DFT results

Compound; System; Functional; Remark; Result
initially bare Al(111), after adsorbing 1.2 Cl per nm²; 0.83 nm² cell; r²SCAN+rVV10; -; "mean Bader charge before the modification (surface Al bonded to 1 Cl of the added atoms) 0.01 e; mean Bader charge after the modification (surface Al bonded to 1 Cl of the added atoms) 0.86 e; mean length of the intact back bonds to Al before the modification (surface Al bonded to 1 Cl of the added atoms) 2.833 Å; mean length of the intact back bonds to Al after the modification (surface Al bonded to 1 Cl of the added atoms) 2.948 Å"
the gas-phase reaction BH3 → BH + H2; -; r²SCAN-D4//ωB97M-V; "the same calculation in ωB97M-V missed its lab check on main-group barriers; the saddle lies below the separated products"; activation enthalpy at 298 K (one step) 356.9 kJ/mol
amorphous indium zinc oxide with an atomic In:Zn ratio of 1:3; "O atom (bonded to 2 In and 2 Zn; 2.51 Å from the defect) at interstitial H (charge -1; as a hydroxyl; nearest metals Zn at 2.0 Å, Zn at 2.2 Å, Zn at 2.6 Å, In at 2.6 Å and Zn at 2.7 Å)"; r²SCAN; "not checked against measurements; a learned potential made the glass; it may ionize in a larger cell; metals trap two of the electrons, and in HSE06 such forms are almost never as stable as charge +1; without the cell's charged background, about 0.2 eV higher per unit of positive charge; with the core hole its sign may differ"; "initial-state O 1s binding-energy shift (relative to its element's mean in the defect-free film) -0.10 eV; initial-state O 1s binding-energy shift (relative to the same atom without the defect) 0.01 eV"
amorphous indium gallium oxide with an atomic In:Ga ratio of 2:1; "O atom (bonded to 3 In and 1 Ga; 2.67 Å from the defect) at interstitial H (charge +1; as a hydroxyl; nearest metals In at 2.5 Å, In at 2.6 Å, Ga at 2.6 Å, In at 2.6 Å and In at 2.7 Å)"; r²SCAN; "such values missed their lab check; a learned potential made the glass"; "quadrupole coupling C_Q of ¹⁷O 3.64 MHz; field-gradient asymmetry η 0.36"
gas-phase reaction CH3CH2SH + SiCl(OSiH3)3 → HCl + Si(OSiH3)3(SCH2CH3); "second reactant: a molecular model of a chloride; surface modeled: silica"; transition-state theory with Eckart tunneling on PW6B95-D3(BJ)//ωB97X-D3(BJ); not checked against measurements; "log10 of the rate constant in cm³ molecule⁻¹ s⁻¹ (100 °C, high-pressure limit) -31.3; log10 of the rate constant in cm³ molecule⁻¹ s⁻¹ (200 °C, high-pressure limit) -28.3; log10 of the rate constant in cm³ molecule⁻¹ s⁻¹ (300 °C, high-pressure limit) -26.3; log10 of the rate constant in cm³ molecule⁻¹ s⁻¹ (400 °C, high-pressure limit) -24.8"
beta-Si₃N₄; (Ge_Si + Hᵢ) complex, charge -1, Cs symmetry, atom: the defect's H, with 1 N as neighbours; r²SCAN; -; "on-site force constant (stiffest axis, with all other atoms held) 43.5 eV/Å²; on-site force constant (middle axis, with all other atoms held) 4.11 eV/Å²; on-site force constant (softest axis, with all other atoms held) 0.84 eV/Å²; harmonic zero-point energy with H less that with D 87 meV"
a free-standing (01-11) film of 6 cation layers cut from hexagonal (P-3m1) La2O3; indexed on a 3.9 × 3.9 × 6.1 Å cell, in-plane lattice relaxed, with areas as cut, bare; one-shot HSE06 on r²SCAN+rVV10 orbitals and geometries; "not checked against measurements; the k-mesh can miss a band edge"; "ionisation energy (mean of both faces) 5.88 eV; electron affinity (mean of both faces) 1.05 eV; calculated band gap (counting any surface states) 4.83 eV"
elementary step CH₃NCH₂CH₂N* → CH₂NCH₂CH₂N* + H* at the Al/Ni-terminated (110) surface of NiAl; -; optB88-vdW//rev-vdW-DF2; not checked against measurements; reaction energy (each species adsorbed separately) 0.32 eV